First-principles data

| Crystal | System | Functional | Energy relative to the unstrained cell [meV/atom] | Mean in-plane stress, positive in tension [GPa] |
|---|---|---|---|---|
| wurtzite CdS | -1% biaxial strain in the (0001) plane | DFT-PBEsol | 1.725 | -0.975 |